Computed values

(OH + H)/Si(100)-(2×1) (one pair per dimer, all OH on one side of the row), surface Si atom (bonded to O and Si, and to 2 O of the adsorbate; 0.3 Å below the adsorbate-free surface's top heavy atom) beside reacted H2O2 (split into 2 × OH (on Si)), adsorbate coverage of 0.85 per nm² by PBEsol ΔSCF on r2SCAN+rVV10 geometries (remark: other products may be lower) => core-level Si 2p3/2 binding energy (from the vacuum level of the adsorbate-free surface, calibrated to one measured line) 106.12 eV, core-level Si 2p3/2 binding-energy shift (relative to the substrate's own line) 2.41 eV
bare monoclinic HfO2(-111), Si atom (in Cl3Si; bonded to 3 Cl, and to O of the surface) of reacted SiCl4 (split into Cl3Si (on Hf and O) and Cl (on Hf)), coverage 0.76 per nm² by PBEsol ΔSCF on r2SCAN+rVV10 geometries (remark: its lab check passed, but had no case like this; other products may be lower) => core-level Si 2p3/2 binding energy (from the vacuum level of the adsorbate-free surface, calibrated to one measured line) 108.78 eV
clean (110) surface of tungsten, Si atom (in C3H7Si; bonded to C, and to 4 W of the surface) of reacted Si(nPr)Cl3 (split into C3H7Si (on W) and 3 × Cl (on W)), adsorbate coverage of 0.88 per nm² by PBEsol ΔSCF on r2SCAN+rVV10 geometries (remark: its lab check passed, but had no case like this; other products may be lower) => core-level Si 2p3/2 binding energy (from the Fermi level, calibrated to one measured line) 98.90 eV
uncovered (111) face of CoSi₂ with a terminal silicon–cobalt–silicon trilayer, surface Si atom (bonded to 3 Co and 2 Si, and to C of the adsorbate; 1.4 Å below the adsorbate-free surface's top heavy atom) beside reacted CF (split into C (on Si) and F (on Si)), adsorbate coverage of 0.91 per nm² by PBEsol ΔSCF on r2SCAN+rVV10 geometries (remark: its lab check passed, but had no case like this; other products may be lower) => core-level Si 2p3/2 binding energy (from the Fermi level, calibrated to one measured line) 99.78 eV, core-level Si 2p3/2 binding-energy shift (relative to the substrate's own line) 0.21 eV
amorphous SiO₂ bearing 4.1 OH groups per square nanometer, surface Si atom (bonded to 3 O, and to Si of the adsorbate; 3.4 Å below the adsorbate-free surface's top heavy atom) beside reacted SiH2 (inserted into a surface Si-O bond), adsorbate coverage of 0.69 per nm² by r2SCAN ΔSCF on r2SCAN+rVV10 geometries (remark: its lab check passed, but had no case like this; one small patch, and a learned potential made the glass; the surface is metastable, as it has a lower form; other products may be lower) => core-level Si 2p3/2 binding energy (from the vacuum level of the adsorbate-free surface, calibrated to one measured line) 108.03 eV, core-level Si 2p3/2 binding-energy shift (relative to the substrate's own line) -0.83 eV, initial-state part of the Si 2p3/2 shift (relative to the substrate's own line) -0.45 eV, final-state (screening) part of the Si 2p3/2 shift (relative to the substrate's own line) -0.38 eV
hydroxylated hexagonal La₂O₃(0001) with a surface OH concentration of 10.0 × 10¹⁴ cm⁻², Si atom (in C3H9Si; bonded to 3 C, and to O of the surface) of the adsorbed product of the step O-H* + SiMe3(NMe2) → O-SiMe3* + HNMe2, adsorbate coverage of 0.83 per nm² by r2SCAN ΔSCF on r2SCAN+rVV10 geometries (remark: its lab check passed, but had no case like this; one of several forms of this termination; the surface is metastable, as it has a lower form; the product may have lower forms; a little less sure, as it converged slowly) => core-level Si 2p3/2 binding energy (from the vacuum level of the adsorbate-free surface, calibrated to one measured line) 104.51 eV
bare C54-TiSi2(001), surface Si atom (bonded to H, Si and 4 Ti; level with the adsorbate-free surface's top heavy atom) beside reacted trisilylamine (split into H8NSi3 (on Si and Ti) and H (on Si and Ti)), coverage 0.64 per nm² by PBEsol ΔSCF on r2SCAN+rVV10 geometries (remark: its lab check passed, but had no case like this; the thin slab distorts; the surface is metastable, as it has a lower form; other products may be lower) => core-level Si 2p3/2 binding energy (from the Fermi level, calibrated to one measured line) 99.63 eV, core-level Si 2p3/2 binding-energy shift (relative to the substrate's own line) 0.47 eV
bare, unpassivated NiSi(010) (space group No. 62, Pnma setting, b shortest), surface Si atom (bonded to 4 Ni and Si, and to F of the adsorbate; 0.1 Å above the adsorbate-free surface's top heavy atom; one of 3 alike) beside reacted ClF3 (split into Cl (on Si) and 3 × F (on Si)), adsorbate coverage of 0.89 per nm² by r2SCAN ΔSCF on r2SCAN+rVV10 geometries (remark: its lab check passed, but had no case like this; the thin slab distorts; the surface is metastable, as it has a lower form; other products may be lower) => core-level Si 2p3/2 binding energy (from the Fermi level, calibrated to one measured line) 99.95 eV, core-level Si 2p3/2 binding-energy shift (relative to the substrate's own line) 0.39 eV, initial-state part of the Si 2p3/2 shift (relative to the substrate's own line) 0.10 eV, final-state (screening) part of the Si 2p3/2 shift (relative to the substrate's own line) 0.29 eV